Calculated properties

compound, space group, method, remark, net moment [μB/atom]
Cl8CrNa5, Cmmm, r²SCAN+U+rVV10, the magnetic order is undecided, 0.2
GdHg2NaO4, C2/c, r2SCAN, -, 0.0
B2 HfIr, -, r2SCAN, -, 0.0
BeH4O4Sr, C2, r²SCAN+rVV10, -, 0.0
Al8Cu9Y2, R-3m, r2SCAN, -, 0.0
EuF6Si, P-31c, r2SCAN, the magnetic order is undecided, 0.9
ordered Zr2Ge0.5Si0.5, P4/nmm, r2SCAN, -, 0.0
CHgNb2Te2, P-3m1, r2SCAN, -, 0.0
Si2B2O7, Cm, r2SCAN, -, 0.0
Li2TaSbO6, P2/c, r2SCAN, -, 0.0
Ge2Na2O7Zr, P-1, r2SCAN, -, 0.0
lithium manganese(II) phosphate, Cmcm, r²SCAN+U, -, 0.0
KVWCl6, P312, r²SCAN+U+rVV10, -, 0.0
CoLaSn, Pnma, PBE, -, 0.0
Ba2F6HfO, Cmcm, r2SCAN, -, 0.0
FeGeNa, P4/nmm, r2SCAN, -, 0.0